{"compound": "NbF4", "space_group": "I4/mmm, No. 139", "system": "-2% uniaxial strain along [100]", "method": "r2SCAN+rVV10+SOC", "electronic density of states near the Fermi level (within about 0.2 eV) [states/eV per atom]": 0.489, "E_strain [meV atom⁻¹]": 5.536, "uniaxial stress (+ tensile, − compressive) [GPa]": -6.915}
{"compound": "Ga2Co3V", "space_group": "P4/mmm, No. 123", "method": "SOGGA", "lowest q = 0 optical phonon frequency ν_opt (minus sign if imaginary) [1/cm]": 120.2}
{"compound": "NiFrH", "space_group": "Cmcm, No. 63", "system": "on the lattice of FrPdH", "method": "HSE06", "remark": "without LO-TO splitting", "highest-frequency Γ mode without LO–TO splitting [1/cm]": 1733}
{"compound": "CaFeRuGe2", "space_group": "I-4m2", "method": "PET-OMat-S (machine-learned potential)", "heat of formation [eV per atom]": -0.39}
{"compound": "AuCa2O2Br", "space_group": "R-3m, No. 166", "system": "-4.5% biaxial strain in the (0001) plane, other dimensions held", "method": "r2SCAN+D3(BJ)", "average high-frequency dielectric constant": 4.317, "directionally averaged long-wavelength refractive index": 2.078, "birefringence n_∥ − n_⊥ relative to the optic axis": -0.091}
{"compound": "Sn2ZrTe6", "space_group": "R-3, No. 148", "method": "r2SCAN+D3(BJ)", "lowest q = 0 optical phonon frequency ν_opt (minus sign if imaginary) [1/cm]": 32.76}
{"compound": "La6Te4SO", "space_group": "C2/m, No. 12", "system": "at 2 GPa", "method": "PBEsol", "remark": "without LO-TO splitting", "highest-frequency Γ mode without LO–TO splitting [1/cm]": 289}
{"compound": "ZrVS4", "space_group": "Cm", "method": "rVV10", "remark": "without LO-TO splitting", "highest-frequency Γ mode without LO–TO splitting [1/cm]": 368}
{"compound": "Cu2Ti3", "space_group": "I4/mmm, No. 139", "method": "LAK", "electronic density of states near the Fermi level (within about 0.2 eV) [states/eV per atom]": 1.013}
{"compound": "KLi2F3", "space_group": "Immm", "method": "PBEsol", "electron effective mass m* [m₀]": 0.64}
{"compound": "Sn3Pb7", "space_group": "C2/m, No. 12", "system": "+2% biaxial strain in the (001) plane, other dimensions held", "method": "PBEsol", "electronic density of states near the Fermi level (within about 0.2 eV) [states/eV per atom]": 0.507, "mean biaxial stress (tension positive) [GPa]": 2.107}
{"compound": "CdBe3S3Se", "space_group": "Pmm2", "system": "+3% uniaxial strain along [100]", "method": "DD-RSH-CAM", "calculated direct band gap [eV]": 4.082}
{"compound": "In2Pd", "space_group": "R-3m, No. 166", "method": "PBEsol", "cell volume per atom [Å³ per atom]": 20.2}
{"compound": "Ta4CN", "space_group": "I-4m2, No. 119", "method": "SevenNet-l3i5 (machine-learned potential)", "second-order elastic constant C44 [GPa]": 68.93, "isotropic Poisson ratio (VRH)": 0.349, "longitudinal sound velocity v_l (polycrystalline) [km/s]": 4.715, "aggregate shear-wave velocity V_S [km/s]": 2.270, "Debye temperature Θ_D from the average sound velocity [K]": 316.1}
{"compound": "Zr2N2Se", "space_group": "P6_3/mmc, No. 194", "system": "at 4 GPa", "method": "r2SCAN", "lowest q = 0 optical phonon frequency ν_opt (minus sign if imaginary) [1/cm]": 76.72}
{"compound": "Al3Ir2Fe", "space_group": "P4/mmm, No. 123", "method": "LDA", "cell volume per atom [Å³ per atom]": 12.5}